Calculated properties

According to PBEsol, NiCdF6 in R-3 (+1% uniaxial strain along [0001]) (remark: doubtful) has a mean electron effective mass of 3.33 electron masses.
According to TASK, BaMoV$_{2}$O$_{8}$ in P$\bar{3}$m1, No. 164 has a calculated band gap of 0.00 eV.
According to SCAN, Rb$_{2}$CuCl$_{3}$ in I4/mmm, No. 139 has a volume of 29.4 Å³ per atom.
At the PBEsol level, TlMnF3 in Pm-3m (-2% uniaxial strain along [001]) shows a net magnetic moment of 0.00 μB per atom.
According to PET-OMat-S (machine-learned potential), UZn2P2O10 in C2/m, #12 has a volume of 13.3 Å³ per atom.
At the HSE06 level, Fe$_{2}$Sb$_{3}$ in R$\bar{3}$c, No. 167 shows a net magnetic moment of 1.05 μB per atom.
At the HSE06@PBE level, ZnAlInS$_{2}$Te$_{2}$ in C2, No. 5 shows a calculated smallest direct gap of 1.720 eV.
At the MS1 level, Tl$_{4}$S$_{5}$Te in I4/m, No. 87 (remark: doubtful: it includes the strain energy of another functional's geometry) shows a formation energy of -0.10 eV per atom.